DFT results

r2SCAN+rVV10 predicts that the band of the twist of SiH2 bonded to Ge and Si (mixed with the wag of SiH2 bonded to Ge and Si; one mode per cell) at the reacting site after the step Si2H6(g) → Si2H5* + H* (at the two atoms of one dimer (bare Si and bare Ge)) on clean 2×1-reconstructed Si(001) surface (slab model with a cell area of 2.4 nm²) (remark: the product may have lower forms) has a harmonic vibrational frequency of 653 cm⁻¹. RPBE at r2SCAN's lattice predicts that As on Si's site next to C on Si's site in alpha-quartz SiO2 [P3221] (charge +1, C1 symmetry, local vibrational mode: the 2nd highest of 2) (remark: its lab check passed, but had no case like this) has a harmonic frequency of 1430 cm⁻¹.